Simulation summary

Ti5Sn2 (space group C2/m), V substituting for Ti (site 1 of 3), 1 in 20 by MACE-MPA-0 (machine-learned potential) -> energy of substitution 0.50 eV
Sb2Te3 (space group Fdd2, No. 43), (110) face, 9.5 Å film by HSE12 -> calculated electronic band gap 1.01 eV [measured: Sb2Te3 (phase not stated): band gap = 0.3 eV (approximate value, p-type)]
AlGa2Se3 (space group P-1, No. 2) by HSE06+D3(BJ) -> atomic volume 23.7 A^3/atom
ordered Ge1.25Si1.75C (space group P1, No. 1) by DFT-LDA -> N(E) within ~0.4 eV of EF 0.122 states/eV per atom
Ta2NbWC3 (space group R3m, No. 160) by r2SCAN meta-GGA -> a-axis length 3.105 Å, c-axis lattice parameter 30.26 Å
RbMgAuTe2 (space group Cmme, No. 67) by r2SCAN meta-GGA -> ΔEf -0.89 eV per atom
La2Rh5B4 (space group Fmmm), Pt substituting for Rh (site 1 of 3), 1 in 15 by r2SCAN meta-GGA -> a-axis length 5.528 Å, b-axis lattice constant 10.09 Å, c-axis lattice parameter 11.30 Å, average bond length at the dopant site (4 nearest neighbors) 2.218 Å, per-atom volume change ΔV/V0 0.458 %
HfZr2Au2NiAl3 (space group Amm2) by HSE06 hybrid DFT -> N(E) within ~0.4 eV of EF 0.309 states/eV per atom
Bi2Ge3O9 (space group P63/m), Si substituting for Bi, 1 in 4 by rVV10 (remark: doubtful) -> calculated largest energy gap near the Fermi level 1.262 eV
ordered Zr0.8Ti0.2C (space group I4/mmm, No. 139) by HSE06 hybrid DFT -> calculated electronic band gap 0.00 eV
AuCu5 (space group P-62m, No. 189), Va_Cu× defect (next to 2 Au and 10 Cu), 36-atom cell by r2SCAN meta-GGA -> average nearest-neighbor outward relaxation at the defect site -0.020 Å, largest host-atom relaxation distance 0.081 Å
Ti3PN (space group Cmcm, No. 63), (110) face, 9.1 Å film by HSE06 hybrid DFT (remark: doubtful: it includes the strain energy of another functional's geometry) -> γ_surf 2.43 J/m2
Ca2Cu2Ga (space group C2/c), (010) surface, 11.1 Å film by HSEsol -> calculated electronic band gap 0.00 eV
ordered Ga0.4Al0.6N (space group C2/m, No. 12), S_N defect (site 2 of 3), 1 in 20 by r2SCAN meta-GGA -> a-axis length 9.402 Å, b-axis lattice constant 4.149 Å, c-axis lattice parameter 6.635 Å, average bond length at the dopant site (6 nearest neighbors) 2.283 Å, per-atom volume change ΔV/V0 4.790 %
Ga4NP2As (space group Cm, No. 8), (010) face, 3.7 Å film by HSE12 -> E_vac − E_CBM 3.01 eV
Hf2S3 (space group C2/m), (010) surface, 5.3 Å film by HSE06 hybrid DFT -> calculated electronic band gap 0.00 eV
RbAgF2 (space group R-3m) by HSE06 hybrid DFT (remark: doubtful: it includes the strain energy of another functional's geometry) -> ΔEf -1.92 eV per atom
Hg (space group P63/mmc), Cd substituting for Hg (site 1 of 2), 2.78% Cd by DFT (PBEsol) -> calculated E_LUMO − E_HOMO 0.000 eV
MgYAu2 (space group P4/mmm, No. 123), Va_Y× defect, 32-atom cell by WC -> N(E) within ~0.4 eV of EF 0.492 states/eV per atom
KLiZnO2 (space group C2/m), Fe substituting for Zn, 1 in 6 by r2SCAN+rVV10 -> total magnetization of the cell 4 μ_B, maximum local spin moment 3.258 μ_B
Ba3Ga4Si2 (space group C2/m, No. 12) by HSE06 hybrid DFT -> calculated electronic band gap 0.00 eV
NpAu2Si2 (space group I4/mmm, No. 139), Va_Si× defect, 25-atom cell, from the pure elements by r2SCAN meta-GGA (remark: doubtful: it includes the strain energy of another functional's geometry) -> formation energy 1.12 eV
SrAlSi2 (space group P-3m1, No. 164) by r2SCAN meta-GGA -> N(E) within ~0.4 eV of EF 0.178 states/eV per atom
cubic CdTe, Si_Te defect, 1 in 16 by DFT (PBEsol) (remark: doubtful) -> total magnetization of the cell 0.222 μ_B, maximum local spin moment 0.025 μ_B